{"compound": "Ga5CoEr", "space_group": "P4/mmm, no. 123", "system": "(001) surface plane, top layer 2 Ga, then Co and, on the other side, top layer ErGa, then 2 Ga", "method": "DFT-r2SCAN", "mean surface energy γ [J/m²]": 1.20, "mean direction-averaged surface stress (tensile positive) [N/m]": 1.9}
{"compound": "Si-I", "system": "complex formed by hydrogen at an interstitial site and a substitutional indium atom", "method": "DFT-HSE06", "total magnetic moment in charge state 0 [μB]": 0}
{"compound": "Be2Ge2As3P", "space_group": "C2", "system": "O on As's site, site 4c at 0.25 0.24 0.22, in the growth that favours it most", "method": "r2SCAN with HSE06 band edges", "defect formation energy at the valence band maximum (q = +1) [eV]": 3.82, "defect formation energy at the valence band maximum (q = 0) [eV]": 3.80, "defect formation energy at the valence band maximum (q = -1) [eV]": 4.39, "defect formation energy at the valence band maximum (q = -2) [eV]": 5.53, "defect formation energy at the valence band maximum (q = -3) [eV]": 7.00}
{"compound": "LaCO", "space_group": "C2/m, no. 12", "system": "oxygen vacancy, in the growth that favours it most", "method": "r2SCAN with HSE06 band edges", "remark": "further charges may be stable", "energy of defect formation with the Fermi level at the gap centre [eV]": -1.47}